DFT results

Compound; Space group; Case; measured; Theory; Remark; Surface formation energy [J/m2]
Fe2Mn3Ge3; No. 193; (10-10) face; -; DFT-r2SCAN; -; 1.3
MoB2; C2/m; (001) surface; -; DFT-r2SCAN; -; 1.1
Nb5B2HSe; No. 140; (001) face, alternate slab termination; -; DFT-r2SCAN; -; 1.5
RhGeRuTe3; No. 4; (001) face; -; r2SCAN+rVV10; -; 0.8
NiPb15S32; No. 79; (001) face, ISPIN = 1; -; DFT-r2SCAN; may be polar; 0.3
Zr2ZnSi2; Pmmn; (001) surface; -; DFT-r2SCAN; -; 1.0
LiSiB6; No. 74; (010) face; -; DFT-r2SCAN; -; 1.9
Co3Si; No. 65; (021) face; -; DFT-r2SCAN; -; 2.5
Au5Cu2Ni; No. 123; (111) face, ISPIN = 1; -; DFT-r2SCAN; -; 1.2
spinel Al2CdS4; -; (100) face; -; r2SCAN+rVV10; -; 0.8
In2Cd4Mg13Te18; No. 25; (121) face; -; DFT-r2SCAN; perhaps lowered by a distortion; 0.3
α-Zr; -; (11-22) face; Zr (α (hcp), P63/mmc): mean surface energy 1.9 J/m²; DFT-r2SCAN; -; 1.9
Cu3AgI4; No. 31; (230) face; -; DFT-r2SCAN; -; 0.1
PtW2Ta; No. 129; (001) face; -; DFT-r2SCAN; -; 2.2
RbAg7Bi8F32; P4/mmm; (102) surface; -; DFT-r2SCAN; -; 0.4
Zn2BeS3; Cc; (33-1) surface; -; r2SCAN+rVV10; -; 0.7
Sn2Zr; No. 63; (021) face; -; DFT-r2SCAN; -; 0.9
Ga2IrNi; No. 225; (110) face, ISPIN = 1; -; r2SCAN+rVV10; -; 1.3
Th6Ni4MgN11; No. 71; (110) face; -; r2SCAN+rVV10; -; 1.6
ScHf; P-6m2; (10-13) surface; -; DFT-r2SCAN; -; 1.7
RhEuAsF; No. 129; (001) face; -; DFT-r2SCAN; -; 1.0
CO2Te2F12; No. 12; (11-1) face; -; r2SCAN+rVV10; -; 0.1
PbBe6Ge5P12; No. 1; (1-10) face; -; DFT-r2SCAN; may be polar; 1.0
Al13Ti5Sc2; No. 123; (113) face; -; DFT-r2SCAN; -; 1.4